formula & case & method & remark & energy of dissociation at 0 K [eV] \\
\hline
gas-phase dissociation GaMe(NHMe)⁻ → Ga(NHMe) + CH3⁻ & - & ωB97M-V//ωB97X-D3(BJ) & not checked against measurements & 2.27 \\
gas-phase dissociation SiMeI3⁻ → SiI3⁻ + CH3 & - & ωB97M-V//ωB97X-D3(BJ) & not checked against measurements & 1.65 \\
gas-phase dissociation HfCp2F⁻ → HfCpF⁻ + Cp & - & ωB97M-V//ωB97X-D3(BJ) & not checked against measurements & 4.06 \\
gas-phase dissociation AlMe2(NCO)⁺ → AlMe2 + NCO⁺ & - & ωB97M-V//ωB97X-D3(BJ) & not checked against measurements & 7.74 \\
the gas-phase dissociation BCl3(NCMe)⁺ → BCl3 + MeCN⁺ & NCMe: acetonitrile & ωB97M-V//ωB97X-D3(BJ) & not checked against measurements & 2.61 \\
loss of F⁻ from gaseous CHF$_2$⁻ to give CHF & - & ωB97M-V//ωB97X-D3(BJ) & not checked against measurements & 2.21 \\
the gas-phase dissociation Cu(nacnac)(NH3)⁺ → Cu(nacnac)⁺ + NH3 & nacnac: N,N'-dimethyl-2,4-pentanediiminato & ωB97M-V//ωB97X-D3(BJ) & not checked against measurements & 1.42 \\
reaction RuCl$_2$⁺(g) → RuCl(g) + Cl⁺(g) & - & ωB97M-V//ωB97X-D3(BJ) & not checked against measurements & 7.02 \\
gas-phase dissociation InCl2(OEt)⁻ → InCl2 + OEt⁻ & - & ωB97M-V//ωB97X-D3(BJ) & not checked against measurements & 3.42 \\
the gas-phase dissociation Al(SiCl3)Cl2⁺ (rearranged) → Al(SiCl3)Cl + Cl⁺ & - & ωB97M-V//ωB97X-D3(BJ) & not checked against measurements & 8.80 \\
unimolecular decomposition of the free ReI$_3$ cation to I + ReI$_2$⁺ & - & ωB97M-V//ωB97X-D3(BJ) & not checked against measurements & 2.67 \\
gas-phase dissociation Ga(tBu)⁺ → Ga + tBu⁺ & - & ωB97M-V//ωB97X-D3(BJ) & not checked against measurements & 1.95 \\
the gas-phase dissociation MgCl(NHtBu)⁻ → Mg(NHtBu) + Cl⁻ & - & ωB97M-V//ωB97X-D3(BJ) & not checked against measurements & 1.93 \\
anion dissociation (WO(OH)⁻ → W(OH)⁻ + O, gas phase) & - & ωB97M-V//ωB97X-D3(BJ) & not checked against measurements; a ground state's spin is unsure & 8.14 \\
F⁺ formation from BiF⁺ by Bi loss in the gas phase & - & ωB97M-V//ωB97X-D3(BJ) & not checked against measurements & 13.04 \\
unimolecular decomposition of the free SiHF$_2$Br cation to F + SiHFBr⁺ & - & ωB97M-V//ωB97X-D3(BJ) & not checked against measurements & 3.50 \\
loss of H⁻ from gaseous Ge$_2$H$_6$⁻ to give GeH$_2$(GeH$_3$) & - & ωB97M-V//ωB97X-D3(BJ) & not checked against measurements; the ion is at best metastable & 2.44 \\
Se(NCO)$_2$⁺ → Se(NCO)⁺ + NCO (gas phase) & - & ωB97M-V//ωB97X-D3(BJ) & not checked against measurements & 2.69 \\
the gas-phase dissociation HONO⁺ → NO + OH⁺ & parent molecule: nitrous acid & ωB97M-V//ωB97X-D3(BJ) & not checked against measurements & 4.22 \\
gas-phase dissociation Zr(SiCl3)Cl3⁺ (rearranged) → ZrCl3⁺ + SiCl3 & - & ωB97M-V//ωB97X-D3(BJ) & not checked against measurements & 1.53 \\
gas-phase dissociation MoOCl(OMe)⁺ → MoCl(OMe) + O⁺ & - & ωB97M-V//ωB97X-D3(BJ) & not checked against measurements & 12.09 \\
NH$_2$ neutral loss (Ru(NH$_2$)$_3$⁻ → Ru(NH$_2$)$_2$⁻, gas phase) & - & ωB97M-V//ωB97X-D3(BJ) & not checked against measurements; a structure keeps a stray imaginary mode & 2.73 \\
gas-phase dissociation SiH2Me2⁺ → SiH2Me⁺ + CH3 & - & ωB97M-V//ωB97X-D3(BJ) & not checked against measurements & 1.12 \\
reaction InCl$_2$(OSiH$_3$)⁺(g) → InCl(OSiH$_3$)(g) + Cl⁺(g) & - & ωB97M-V//ωB97X-D3(BJ) & not checked against measurements; the ion is at best metastable & 6.66 \\
the gas-phase dissociation CF3SH⁻ (in loosely held pieces) → CF3⁻ + SH & parent molecule: trifluoromethanethiol & ωB97M-V//ωB97X-D3(BJ) & not checked against measurements & 2.27 \\
reaction SiF$_2$BrI⁺(g) → SiFBrI(g) + F⁺(g) & - & ωB97M-V//ωB97X-D3(BJ) & not checked against measurements & 13.85 \\
gas-phase dissociation TiCp(NH2)3⁺ (rearranged) → Ti(NH2)3 + Cp⁺ & - & ωB97M-V//ωB97X-D3(BJ) & not checked against measurements & 3.84 \\
gas-phase cleavage of Co(C$_2$H$_4$)$_2$⁺ into Co(C$_2$H$_4$) and C$_2$H$_4$ with charge retention on C$_2$H$_4$ & - & ωB97M-V//ωB97X-D3(BJ) & not checked against measurements; unsure, as CCSD(T) disagrees; the double hybrid and the other functionals disagree; a ground state's spin is unsure; spin-contaminated & 6.03 \\
gas-phase dissociation MoO2Cl(OMe)⁻ → MoOCl(OMe) + O⁻ & - & ωB97M-V//ωB97X-D3(BJ) & not checked against measurements; unsure, as CCSD(T) disagrees & 6.64 \\
gas-phase dissociation W(O)Me⁺ → WMe⁺ + O & - & ωB97M-V//ωB97X-D3(BJ) & not checked against measurements & 6.99 \\
Sb(OH)$_2$⁺ + O dissociation channel of the isolated, rearranged SbO(OH)$_2$⁺ ion & - & ωB97M-V//ωB97X-D3(BJ) & not checked against measurements & 1.46 \\
gas-phase dissociation GaCp⁺ → Ga⁺ + Cp & - & ωB97M-V//ωB97X-D3(BJ) & not checked against measurements & 1.37 \\